First-principles data

Calculations on Tc₆Li₈O₂₅ (space group P1) (start: r²SCAN) with GW (G0W0@r2SCAN) yield a calculated band-gap energy of 3.90 eV.
Calculations on TcW₂Ta (space group I-4) with DFT (r2SCAN) yield a calculated band-gap energy of 0.00 eV.
Calculations on ZnMgTe₂ (space group I-42d) with DD-r2SCANH with spin-orbit coupling yield a calculated band-gap energy of 3.08 eV.
Calculations on KAuTe2 (space group P4/mbm) with DD-r2SCANH with spin-orbit coupling yield a calculated band-gap energy of 1.22 eV.
Calculations on BaLi₂Si₂ (space group I4/mmm) with DFT (r2SCAN) yield a calculated band-gap energy of 0.00 eV.
With hybrid DFT (HSE06), we obtain for PtCdCl₄ (space group P-42c) a calculated band-gap energy of 2.44 eV.
Calculations on GaAgCs₂Br₆ (space group P-3m1) with HSEsol yield a calculated band-gap energy of 2.72 eV.
Calculations on Ru₂CrO₆ (space group P4₂/mnm) with r2SCAN+U yield a calculated band-gap energy of 0.00 eV.
With r2SCAN+U, we obtain for VNiF₆ (space group P-1) a calculated band-gap energy of 1.42 eV.
With HSE06 with spin-orbit coupling, we obtain for thallium tantalum selenide (Tl₃TaSe₄) (space group I-43m) a calculated band-gap energy of 2.35 eV.
Calculations on LuSbO₄ (space group I4₁/a) with r2SCAN+rVV10 yield a calculated band-gap energy of 3.03 eV.
Calculations on TaLa₂LiO₆ (space group R-3) with an optimally tuned hybrid with spin-orbit coupling yield a calculated band-gap energy of 6.26 eV.
Calculations on rock-salt potassium chloride (space group Fm-3m) with an optimally tuned hybrid yield a calculated band-gap energy of 9.22 eV. Measurements on KCl (Fm-3m) find a band gap of 8.7 eV (rock salt, mostly low-temperature values).
Calculations on ThCs₂I₃Cl₃ (space group P3m1) with hybrid DFT (HSE06) yield a calculated band-gap energy of 4.35 eV.
Calculations on HfMg₂Se₄ (space group Fd-3m) with hybrid DFT (HSE06) yield a calculated band-gap energy of 3.07 eV.
With r2SCAN+rVV10, we obtain for MnSbS2Cl (space group Pnma) a calculated band-gap energy of 1.82 eV.